Calculated properties

Compound; Case; Method; Remark; ¹¹⁵In NMR quadrupolar coupling parameter C_Q [MHz]
amorphous In-Ga-Zn-O (In:Ga:Zn = 10:1:1); In atom (bonded to 6 O at 2.13 to 2.28 Å), melt-quench model no. 3, without defects; LAK on r2SCAN geometries; "such values missed their lab check, which had only other elements; a learned potential made the glass"; 82